* tetragonal ordered Mg0.5Zn0.5O [P4/mmm], ε_[110] = -0.5%, uniaxial: SCAN+rVV10 energy relative to the unstrained structure 0.199 meV atom⁻¹, uniaxial stress (tension positive) -1.281 GPa
* CdZn2Se2Te [P3m1]: MS2 calculated Eg^dir 0.178 eV
* hexagonal niobium monosulfide [P-6m2], under biaxial strain of +1% in the (10-10) plane: DFT-PBEsol electronic DOS in a window of about ±0.2 eV centered on the Fermi energy 0.614 states/eV per atom, avg. Fermi velocity vF 5.773 10⁵ m/s, energy relative to the unstrained structure 3.131 meV atom⁻¹, avg. in-plane stress (+ = tension) 3.632 GPa
* rhombohedral Lu2CoNi3 [R-3m]: DFT-HSE06 (remark: without LO-TO splitting) highest-frequency Γ mode without LO–TO splitting 272 1/cm
* cubic BeZn3S4 [P-43m], ε_[001] = +1.6%, uniaxial: DFT-PBEsol lowest zone-centre optic mode frequency (negative when imaginary) 93.31 1/cm, average high-frequency dielectric constant 5.889, n_avg (long-wavelength limit, mean over directions) 2.427, double refraction (ne − no) 0.017
* Cu3Au-type TiPt3, lattice fixed to that of HfPt3: DFT-HSE06 electronic DOS in a window of about ±0.2 eV centered on the Fermi energy 0.207 states/eV per atom, avg. Fermi velocity vF 3.691 10⁵ m/s
* orthorhombic CN [Pnnm], ε_[010] = +1%, uniaxial: DFT-PBEsol average volume per atom 6.2 Å3/atom
* TiSi4C5 [I-4], +3.6% biaxial strain in the (001) plane, other dimensions held: MS0 calculated Eg 2.28 eV
* tetragonal BaAl2AgSi [I4mm]: DFT-PBEsol electronic DOS in a window of about ±0.2 eV centered on the Fermi energy 0.299 states/eV per atom, isotropic shear modulus μ (Hill approximation) 39.90 GPa, Hill-averaged Young's modulus 99.91 GPa, c11 99.23 GPa, c12 52.41 GPa, c13 49.14 GPa
* MgTiTa [P4/nmm]: DFT-r2SCAN phonon-limited basal-plane resistivity at room temperature 41.84 uOhm cm, e-ph resistivity at room temperature (I ∥ c) 81.43 uOhm cm, electron-phonon coupling parameter 0.559, electronic mean free path ℓ at room temperature 3.311 nm
* monoclinic InAuAs2 [P2/m]: BEEF-vdW average volume per atom 24.4 Å3/atom
* trigonal Cu3Y3SeS5 [P31m]: DFT-HSE06 calculated Eg 1.63 eV
* Be4CdTe5 [I-4m2], +1.6% uniaxial strain along [001], other dimensions held: DFT-HSE06 (remark: without LO-TO splitting) highest-frequency Γ mode without LO–TO splitting 516 1/cm
* FrK3Br4 [Cmmm], on the lattice of FrK3Cl4: DFT-PBEsol lowest zone-centre optic mode frequency (negative when imaginary) 21.54 1/cm
* cubic ZrRhCo4 [F-43m]: MACE-MPA-0 (machine-learned potential) heat of formation -0.25 eV atom⁻¹
* monoclinic AgHg2InS4 [Cm]: DFT-PBEsol average volume per atom 24.6 Å3/atom
* rhombohedral Zr3Mg2 [R-3m], lattice fixed to that of Ti3Mg2: DFT-r2SCAN calculated Eg 0.00 eV
* tetragonal NaLiAg2HfS4 [P-42m], under biaxial strain of -1% in the (001) plane: DFT-r2SCAN energy relative to the unstrained structure 1.154 meV atom⁻¹, avg. in-plane stress (+ = tension) -0.755 GPa
* WC-type niobium nitride [P-6m2], under biaxial strain of -2% in the (10-10) plane: DFT-r2SCAN (remark: doubtful) bulk resistivity at room temperature 26.0 uOhm cm; vs expt.: unstrained NbN (phase not stated): resistivity = 58 μΩ cm
* nine-layer rhombohedral barium ruthenate, +1.8% [1-100]/[11-20] shear strain: DFT-HSE06 calculated Eg 0.00 eV
* cubic FrCsPb2F6 [Fm-3m]: r2SCAN+rVV10 average volume per atom 22.3 Å3/atom
* tetragonal B2PAs [P-4m2]: DSH calculated Eg 1.80 eV
* orthorhombic InAlB2P4 [Pmm2], 10 GPa: DFT-HSE06 (remark: without LO-TO splitting) highest-frequency Γ mode without LO–TO splitting 725 1/cm
* CaHfTiPt2 [I-4m2]: PBEsol+DMFT largest screened d-shell local moment in the paramagnetic phase 0.148 Bohr magnetons, maximum short-time (τ = 0) d-shell moment 1.637 Bohr magnetons, quasiparticle mass enhancement 1/Z 1.085
* orthorhombic IrRh2 [Immm]: DFT-HSE06 calculated Eg 0.00 eV
* Ga2NAs [P3m1], +0.5% biaxial strain in the (0001) plane: DFT-r2SCAN bulk resistivity at room temperature 47.8 uOhm cm
* trigonal La2Pt2SbP [P3m1]: HISS calculated Eg 0.00 eV
* Ba3La3YO9 [R3]: MGGAC orientationally averaged effective hole mass (harmonic average) 1.580 m_e
* Pt3CuAl2 [P3m1]: EAM (force field) (remark: doubtful: it relaxed to a cell whose proportions differ from the given one's by over 8%) isotropic shear modulus μ (Hill approximation) 46.63 GPa, Hill-averaged Young's modulus 128.1 GPa, c11 275.2 GPa, c12 171.0 GPa, c13 119.5 GPa, c33 194.5 GPa
* moganite (silica), under biaxial strain of +3% in the (100) plane: non-SCC DFTB (tight binding) (remark: doubtful) energy relative to the unstrained structure 2.516 meV atom⁻¹, avg. in-plane stress (+ = tension) 1.228 GPa
* RuRh2Zn [Cmmm]: RPA@r2SCAN (remark: doubtful: it includes the strain energy of another functional's geometry) heat of formation -0.08 eV atom⁻¹
* SrNi3 [R-3m]: DFT-r2SCAN heat of formation 0.00 eV atom⁻¹